With transition-state theory on rev-vdW-DF2//r²SCAN+rVV10, we obtain for the reaction [C6H4N3]* + Hf(NMe2)4 → NMe2* + [C6H4N3]Hf(NMe2)3 (Hf(NMe2)4 = tetrakis(dimethylamido)hafnium) at a full inhibitor layer of benzotriazole (bound by benzotriazole + OH* → C6H4N3* + H2O; 2.1 per nm²), less one molecule per cell, on a-SiO₂ (4.1 OH/nm²) (1.45 nm² cell, gas at 10 Pa) (remark: not checked against measurements; an unconfirmed saddle; one patch of a glass that a learned potential made; the reference layer relaxed to a lower form; the slab has a lower form; with estimated vibrations) a log10(net TOF / s⁻¹) at 150 °C, without competing reactions of 0.4, a log10(net TOF / s⁻¹) at 250 °C, without competing reactions of -0.4 and a log10(net TOF / s⁻¹) at 350 °C, without competing reactions of -0.9.